crystal  symmetry  case  method  remark  result
the gas-phase dissociative electron attachment e⁻ + c-C6H12 → C6H11 (SMILES [CH]1CCCCC1) + H⁻  -  parent molecule: cyclohexane  PBE0-D3(BJ)//ωB97X-D3(BJ)  not checked against measurements  thermochemical threshold energy at 0 K 3.42 eV
Ag_Sn point defect in suspended monolayer SnO  -  -  HSE06  not checked against measurements  formation energy when neutral (from fcc Ag and α-Sn) 2.74 eV
single H atom adsorbed on free-standing pentagonal PdSe2 monolayer  -  -  r2SCAN+rVV10  not checked against measurements  formation energy when neutral (from H2 gas) 0.98 eV
amorphous Al2O3 with 7.2 OH per nm², carrying the product of O-H* + Ru(PhEt)(Et-chd) → O-Ru(PhEt)(Et-chd·H)*  -  reaction Ru(PhEt)(Et-chd·H)* + H2 → RuH(PhEt)(Et-chd·H)* + H* (with that H on an atom that held the fragment), 1.11 nm² cell  optB88-vdW//r2SCAN+rVV10  not checked against measurements; a lower path may exist; one patch of a glass that a learned potential made; the adsorbed and transition states count from slightly different forms of the surface; the reference surface relaxed to a lower form; the slab has a lower form; the surface rearranged as it relaxed  activation barrier (from the adsorbed state) 0.87 eV
gas-phase reaction Mg(vinyl)Cl → MgCl + vinyl  -  -  PBE0-D3(BJ)  not checked against measurements  bond dissociation enthalpy at 298 K 280.3 kJ/mol; reaction entropy at 298 K and 1 bar 148 J/(mol K)
rutile SnO2  P42/mnm  Ta on Sn's site, charge +1, atom: Sn with 6 O at 2.04 to 2.12 Å, 3.2 Å from the defect  HSE06 ΔSCF on r2SCAN geometries  such values missed their lab check, which had only other elements  core-level Sn 3d binding-energy shift (relative to the perfect crystal) 0.53 eV
In-Ga-Zn oxide (amorphous, 3:1:2 metal atomic ratio)  -  O atom (neighbours Ga at 1.82 Å (which has 4 O), Zn at 1.93 Å (4 O), Zn at 1.97 Å (4 O); 3.84 Å from the defect) at an O vacancy holding one H (charge -1; as H on metal; the missing O was bonded to 2 In and 1 Ga; nearest metals Ga at 1.8 Å, In at 2.2 Å, In at 2.4 Å, Ga at 3.4 Å and Zn at 3.5 Å)  LAK on r2SCAN geometries  such values missed their lab check; a learned potential made the glass; it may ionize in a larger cell; metals trap two of the electrons, and in HSE06 such forms are almost never as stable as charge +1  quadrupole coupling C_Q of ¹⁷O 4.52 MHz; field-gradient asymmetry η 0.64
3C-SiC (space group F-43m) doped with 1.5×10²¹ cm⁻³ Al occupying 3.12% of the Si sites  -  periodic array of neutral dopants, at the undoped r2SCAN lattice, no spin-orbit coupling  TASK on r2SCAN geometries  the same calculation in HSE06 missed its lab check  theoretical change in the band gap on doping (between the host-like band edges) -0.010 eV
the asymmetric 35.4° grain boundary (1 -4 1)/(-11 -4 5) (Σ27) in CsCl-type IrAl  -  -  PBEsol  not checked against measurements  grain boundary energy 1.59 J/m²
fragmentation of gaseous Ni(OAc) into Ni⁻ and OAc upon electron attachment  -  -  ωB97M-V//ωB97X-D3(BJ)  not checked against measurements  thermochemical threshold energy at 0 K 3.07 eV
(0001) surface of β-Si3N4 with 6.0 OH and 6.0 NH groups per square nanometre  -  tricarbonyl(trimethylenemethane)ruthenium adsorbed on a full inhibitor layer of bis(dimethylamino)dimethylsilane (bound by SiMe2(NMe2)2 + H* → SiC4H12N* + C2H7N; 2.0 per nm²), less one molecule per cell,, 1.50 nm² cell, gas at 10 Pa  transition-state theory on r2SCAN+rVV10  not checked against measurements; the slab has a lower form; with estimated vibrations  log10 of the equilibrium fractional coverage by the intact molecule, ignoring reactions (250 °C) -7.8
Se–Sr pair (neutral atoms, isolated)  -  lowest electronic state found  scalar-relativistic r2SCAN  -  highest occupied orbital energy (2.2 Å apart) -4.07 eV; highest occupied orbital energy (2.4 Å apart) -4.20 eV
LiNbO3  R3c  LiNbO3-type structure, in shear on (0001) along [-1100], other stresses relaxed  r2SCAN  -  true shear stress (at 18.9% shear strain) 10.9 GPa; true shear stress (at 21% shear strain) 10.7 GPa; true shear stress (at 24.5% shear strain) 10.2 GPa
hydroxylated m-HfO2(-111) slab with 2.3 singly coordinated and 2.3 bridge-bonded OH groups per nm² of surface  -  surface O atom (bonded to Hf, and to Si of the adsorbate; accepting an H bond from O; level with the adsorbate-free surface's top heavy atom) beside the adsorbed product of the step O-H* + SiMe2(NMe2)2 → O-SiMe2(NMe2)* + HNMe2, coverage 0.76 per nm²  HSE06 ΔSCF on r2SCAN+rVV10 geometries  its lab check passed, but had no case like this; the product may have lower forms  core-level O 1s binding energy (from the vacuum level of the adsorbate-free surface, calibrated to one measured line) 535.43 eV; core-level O 1s binding-energy shift (relative to the substrate's own line) 0.23 eV
a shorted capacitor of tetragonal (P4mm) PbTiO3 (001) between Pt(001) electrodes  -  17 cation planes thick, ending in PbO, fcc Pt strained to fit the film, abrupt single-domain model, with Ca in place of all the outermost cations at its top interface, polarized toward the top interface  r2SCAN+rVV10  not checked against measurements; carriers spilled into the film in r2SCAN+rVV10, so barriers and fields reflect a pinned band edge, not the interface  out-of-plane polarization in the film's middle as a share of the bulk's 63 %
reaction (Cp)* → cyclo[CCHCHCHCH]* + H* on Al-terminated γ-TiAl(110)  -  -  rev-vdW-DF2  this method missed its lab check  activation barrier from the adsorbed reactant 1.04 eV